Cs₂RbTlCl₄ (P2/m, monoclinic) by r²SCAN+rVV10 => average QTAIM atomic volume of Cs 39.2 Å3, average QTAIM atomic volume of Rb 28.7 Å3, average QTAIM atomic volume of Tl 34.1 Å3, average QTAIM atomic volume of Cl 37.7 Å3
AgInBr₅ (C2/c, monoclinic) by r²SCAN+rVV10 => average QTAIM atomic volume of Ag 17.9 Å3, average QTAIM atomic volume of In 17.8 Å3, average QTAIM atomic volume of Br 35.0 Å3
NbCuGa2 (P4/mmm) by r2SCAN => average QTAIM atomic volume of Nb 14.9 Å3, average QTAIM atomic volume of Cu 13.7 Å3, average QTAIM atomic volume of Ga 15.0 Å3
Zr₃Co₂Al₅ (P4/mbm, tetragonal) by r2SCAN => average QTAIM atomic volume of Zr 15.9 Å3, average QTAIM atomic volume of Co 23.2 Å3, average QTAIM atomic volume of Al 13.4 Å3
MnFeZn (I4mm, tetragonal) by r2SCAN => average QTAIM atomic volume of Mn 12.8 Å3, average QTAIM atomic volume of Fe 13.2 Å3, average QTAIM atomic volume of Zn 13.9 Å3
Ag₂Cr₂PS₆ (C2/m, monoclinic) by r2SCAN => average QTAIM atomic volume of Ag 23.5 Å3, average QTAIM atomic volume of Cr 9.5 Å3, average QTAIM atomic volume of P 11.0 Å3, average QTAIM atomic volume of S 22.9 Å3
CsKBa₂I₆ (R3, rhombohedral) by r²SCAN+rVV10 => average QTAIM atomic volume of Cs 41.1 Å3, average QTAIM atomic volume of K 23.7 Å3, average QTAIM atomic volume of Ba 29.8 Å3, average QTAIM atomic volume of I 61.2 Å3
Pd8AuSb2 (Cm) by r2SCAN => average QTAIM atomic volume of Pd 16.4 Å3, average QTAIM atomic volume of Au 19.6 Å3, average QTAIM atomic volume of Sb 17.1 Å3
Pt₆CdSn (P4/mmm, tetragonal) by r2SCAN => average QTAIM atomic volume of Pt 17.2 Å3, average QTAIM atomic volume of Cd 13.0 Å3, average QTAIM atomic volume of Sn 13.3 Å3
Sc3MgCo8 (R3m) by r2SCAN => average QTAIM atomic volume of Sc 10.7 Å3, average QTAIM atomic volume of Mg 5.6 Å3, average QTAIM atomic volume of Co 15.7 Å3
Y₃CuSiS₇ (P6₃, hexagonal) by r2SCAN => average QTAIM atomic volume of Y 14.5 Å3, average QTAIM atomic volume of Cu 12.7 Å3, average QTAIM atomic volume of Si 5.3 Å3, average QTAIM atomic volume of S 25.7 Å3
Sc₁₂Fe₆Sn (Im3̄, cubic) by r2SCAN => average QTAIM atomic volume of Sc 14.5 Å3, average QTAIM atomic volume of Fe 26.0 Å3, average QTAIM atomic volume of Sn 42.7 Å3
MgAl₂B₂₈ (Cm, monoclinic) by r2SCAN => average QTAIM atomic volume of Mg 5.5 Å3, average QTAIM atomic volume of Al 4.7 Å3, average QTAIM atomic volume of B 8.1 Å3
K₆AmO₆ (R3̄, rhombohedral) by r2SCAN => average QTAIM atomic volume of K 19.9 Å3, average QTAIM atomic volume of Am 14.2 Å3, average QTAIM atomic volume of O 17.3 Å3
Ru₂ZnGe (Fm3̄m, cubic) by r2SCAN => average QTAIM atomic volume of Ru 15.5 Å3, average QTAIM atomic volume of Zn 10.0 Å3, average QTAIM atomic volume of Ge 12.3 Å3
SrZnAsF (P4/nmm) by r2SCAN => average QTAIM atomic volume of Sr 17.5 Å3, average QTAIM atomic volume of Zn 14.4 Å3, average QTAIM atomic volume of As 30.5 Å3, average QTAIM atomic volume of F 14.2 Å3